{"compound": "CuAu-type BiNa", "method": "r2SCAN+rVV10", "atomic volume [Å^3/atom]": 27.6}
{"compound": "RbBr4", "space_group": "P1", "method": "r2SCAN+rVV10", "ρ_calc [g/cm^3]": 3.75, "energy relative to competing phases [meV per atom]": 28, "atomization energy per atom [eV/atom]": 2.17}
{"compound": "Ag3La5", "space_group": "I4/mcm", "method": "DFT (r2SCAN)", "net magnetic moment μ [Bohr magnetons per atom]": 0.31}
{"compound": "Ni4KSb12", "space_group": "Im-3", "method": "DFT (r2SCAN)", "ρ_calc [g/cm^3]": 7.22, "energy relative to competing phases [meV per atom]": 25, "atomization energy per atom [eV/atom]": 3.11, "DOS at the Fermi level [per eV per atom]": 0.67}
{"compound": "SnIn2ZnN4", "space_group": "I-42m", "method": "DFT (r2SCAN)", "B0 [GPa]": 144}
{"compound": "α-SrCN2", "method": "hybrid DFT (HSE06)", "computed electronic band gap [eV]": 4.90}
{"compound": "HgCd2Te2S", "space_group": "Cmc21", "method": "G0W0 with spin-orbit coupling", "computed electronic band gap [eV]": 1.14}
{"compound": "GaBaF5", "space_group": "P212121", "method": "DFT (r2SCAN)", "net magnetic moment μ [Bohr magnetons per atom]": 0.00}